{"formula": "gaseous CuCp(PMe3)", "case": "name: (cyclopentadienyl)(trimethylphosphine)copper", "xc": "r2SCAN-D4//ωB97X-D3(BJ)", "remark": "not checked against measurements", "vertical IE [eV]": 6.84, "IP_ad [eV]": 6.67}
{"formula": "amorphous multicomponent oxide with In, Ga and Zn cations in a mole ratio of 2:3:1", "case": "O atom (bonded to 3 Ga; 2.69 Å from the defect) at an O vacancy holding one H (charge -1; as H on metal; the missing O was bonded to 1 In and 2 Ga; nearest metals Ga at 2.0 Å, In at 2.1 Å, Ga at 2.2 Å, Ga at 2.6 Å and Ga at 3.4 Å)", "xc": "LAK on r2SCAN geometries", "remark": "such values missed their lab check; a learned potential made the glass; it may ionize in a larger cell; metals trap two of the electrons, and in HSE06 such forms are almost never as stable as charge +1", "¹⁷O quadrupolar coupling constant C_Q [MHz]": 5.00}
{"formula": "Gd-substituted Pbca ZrO2 (antipolar orthorhombic), Gd/(all cations) = 6.25%, compensating O vacancy site fraction = 1.56%", "case": "polar-phase (111) in-plane lattice, ε_∥ = 0%, this phase in its lowest-energy epitaxial orientation, single quasirandom Zr30Gd2O63 supercell", "xc": "HSE06 on r2SCAN+rVV10 geometries", "remark": "not checked against measurements; 4f levels left out", "theoretical electronic band gap (counting any defect levels) [eV]": 4.94}
{"formula": "gas-phase dissociative electron attachment e⁻ + GaH(OMe) → GaH⁻ + OCH3", "xc": "ωB97M-V//ωB97X-D3(BJ)", "remark": "not checked against measurements", "thermochemical threshold at 0 K [eV]": 2.16}
{"formula": "bromellite (BeO)", "case": "Ru incorporated on the Be sublattice", "xc": "hybrid DFT (HSE06)", "E_ZPL (hole capture, initial charge -1) [eV]": 5.58, "lattice relaxation energy for hole capture by the -1 charge state [eV]": 1.49, "average phonon energy ⟨ħω⟩ for hole trapping at a defect of charge -1 [meV]": 82, "lower bound to the Huang-Rhys S factor for hole capture at a centre in charge state -1": 18.1, "classical hole capture barrier (q = -1) [eV]": 2.79, "luminescence band maximum for radiative capture of a hole by the defect with charge -1 [eV]": 4.08}
{"formula": "gas-phase reaction SiH2Me2 → SiHMe2 + H", "xc": "a collision-limit estimate on ωB97M(2)//PBE0-D3(BJ)", "remark": "not checked against measurements", "log10(k∞,max/s⁻¹) at 200 °C": -26.3, "log10(k∞,max/s⁻¹) at 300 °C": -18.7, "log10(k∞,max/s⁻¹) at 400 °C": -13.4}
{"formula": "adsorbate-free Co(0001)", "case": "surface Co atom (bonded to 9 Co, and to Si and Cl of the adsorbate; 0.2 Å above the adsorbate-free surface's top heavy atom) beside reacted SiCl4 (split into Cl2Si (on Co) and 2 × Cl (on Co)), coverage 1.19 × 10¹⁴ cm⁻²", "xc": "RPBE ΔSCF on r2SCAN+rVV10 geometries", "remark": "its lab check passed, but had no case like this; its calibration, in a metal, may not carry over; other products may be lower; about the mean of a spin-split line", "Co 2p3/2 BE (vs. E_F, one-point calibration to experiment) [eV]": 778.12}
{"formula": "the gas-phase ligand exchange GeCl4 + Al(N(CH3)2)3 → GeCl3N(CH3)2 + Al(N(CH3)2)2Cl", "xc": "r2SCAN-D4//ωB97X-D3(BJ)", "remark": "not checked against measurements", "enthalpy change from reactants to products at 298 K [kJ mol⁻¹]": -51.8}
{"formula": "non-crystalline In-Ga oxide of metal composition In:Ga = 3:1", "case": "In atom (with a share of the trapped electrons; neighbours O at 2.04, 2.10 and 2.13 Å; nearest metal Ga at 2.50 Å; 3.95 Å from the defect) at interstitial H (charge -1; as a hydroxyl; nearest metals Ga at 2.5 Å, Ga at 2.5 Å, In at 2.5 Å, In at 2.6 Å and In at 2.7 Å)", "xc": "DFT (r2SCAN)", "remark": "a learned potential made the glass; metals trap two of the electrons, and in HSE06 such forms are almost never as stable as charge +1", "additional s electron count in the atom's sphere compared with its defect-free value": 0.13}
{"formula": "Pd2CaGe2", "sg": "I4/mmm", "case": "at the r2SCAN equilibrium geometry", "xc": "r2SCAN + Boltzmann transport with a constant relaxation time", "remark": "this method missed its lab check on Hall coefficients for a constant mean free path", "weak-field ordinary Hall coefficient at 295 K with the magnetic field along the a axis [×10⁻¹⁰ m³/C]": 1.68, "ordinary Hall coefficient R_0 in the low-field limit (T = 295 K, H ∥ c, negative for electrons) [×10⁻¹⁰ m³/C]": 0.188, "direction-averaged ordinary low-field Hall coefficient R_H at 295 K (negative for electrons) [×10⁻¹⁰ m³/C]": 1.19}
{"formula": "polar orthorhombic ZrO2", "case": "Mg incorporated on the Zr sublattice, each chemical potential set to the energy per atom of the pure element", "xc": "r2SCAN with HSE06 band edges", "remark": "not checked against measurements", "defect formation enthalpy with the Fermi energy at midgap [eV]": 4.25, "lowest-formation-energy charge state at midgap [e]": -2}
{"formula": "InGaZnO4 with an amorphous structure", "case": "O atom (bonded to 2 In and 1 Ga; 2.67 Å from the defect) at an O vacancy (charge +2; the missing O was bonded to 1 In and 3 Zn; nearest metals Zn at 2.2 Å, In at 2.2 Å, Zn at 2.4 Å, Zn at 2.5 Å and Zn at 3.3 Å)", "xc": "HSE06 on r2SCAN geometries", "remark": "such values missed their lab check; a learned potential made the glass", "¹⁷O quadrupolar coupling constant C_Q [MHz]": 5.94}